DFT-LDA run on TiNb4Al (P4/mmm, no. 123), (110) facet finished: work function = 4.8 eV
DFT (r2SCAN) run on LaInSb2 (Pnma, no. 62), (211) facet finished: work function = 3.8 eV
DFT (r2SCAN) run on ErHgSn (P6_3mc, no. 186), (21-30) facet finished: work function = 4.1 eV
DFT (r2SCAN) run on HfNb4Mo (P-3m1), (01-12) surface finished: work function = 4.5 eV
DFT (r2SCAN) run on WTc3 (P4_2/mmc, no. 131), (221) facet finished: work function = 4.4 eV
DFT (r2SCAN) run on ScMg4Al3B16 (P6/mmm), (10-18) surface finished: work function = 3.9 eV
DFT (PBEsol) run on VTc2Si (P4/mmm), (103) surface finished: work function = 4.7 eV
DFT (r2SCAN) run on Ir2InP (Pmmn, no. 59), (102) facet finished: work function = 4.8 eV
DFT (r2SCAN) run on RaSn (Cmcm, no. 63), (010) facet finished: work function = 1.8 eV
DFT (r2SCAN) run on Co6AlGe (P4/mmm, no. 123), (112) facet finished: work function = 4.9 eV
DFT (r2SCAN) run on ScMo2C2H (P-3m1, no. 164), (01-13) facet finished: work function = 3.8 eV
DFT (r2SCAN) run on SrPt2Si (R-3m, no. 166), (10-14) facet finished: work function = 3.9 eV
DFT (r2SCAN) run on AcBeSi (P6_3/mmc, no. 194), (10-12) facet finished: work function = 3.1 eV
DFT (r2SCAN) run on Y2Au6Cd (Fmmm), (100) surface finished: work function = 3.9 eV
DFT (r2SCAN) run on ScZr4Os5 (C2/m, no. 12), (010) facet finished: work function = 4.3 eV
DFT (r2SCAN) run on B2 FeCo (Pm-3m), (110) surface finished: work function = 4.9 eV
DFT (r2SCAN) run on Mg2ZnGa4 (I4/mmm, no. 139), (301) facet finished: work function = 4.0 eV
DFT (r2SCAN) run on W7N (I4/m, no. 87), (103) facet finished: work function = 4.2 eV
DFT (r2SCAN) run on Hf2B2C (P6_3/mmc, no. 194), (10-12) facet finished: work function = 3.6 eV
DFT (PBEsol) run on Zr2Ru6B (Fm-3m, no. 225), (111) facet finished: work function = 4.7 eV
DFT (PBEsol) run on Sc2HfTiN4 (R-3m, no. 166), (01-18) facet finished: work function = 2.4 eV
DFT (r2SCAN) run on Sc3CS2 (C2/m, no. 12), (10-1) facet finished: work function = 2.9 eV
DFT (r2SCAN) run on FeCu (P4/mmm), (110) surface finished: work function = 4.4 eV
DFT (r2SCAN) run on WTc4Si3 (I4/mcm, no. 140), (111) facet finished: work function = 4.6 eV
DFT (PBEsol) run on ScW2C3 (P6_3/mmc, no. 194), (10-12) facet finished: work function = 4.7 eV
DFT (r2SCAN) run on Fe8Co7Ni (P4/mmm, no. 123), (108) facet finished: work function = 4.9 eV
r2SCAN+rVV10 run on ZnGaAl2 (P4/mmm, no. 123), (102) facet finished: work function = 4.4 eV
DFT (PBEsol) run on ZnSc8Hf6N15 (C2/m, no. 12), (133) facet finished: work function = 2.4 eV
r2SCAN+rVV10 run on SrHf3S6 (C2/m), (131) surface finished: work function = 3.7 eV
DFT (r2SCAN) run on In2GeTe3 (Immm, no. 71), (103) facet finished: work function = 4.4 eV
DFT (r2SCAN) run on MgMnB4 (Cmmm, no. 65), (021) facet finished: work function = 4.1 eV
DFT (PBEsol) run on Nb2ReB2 (P4/mbm), (201) surface finished: work function = 4.7 eV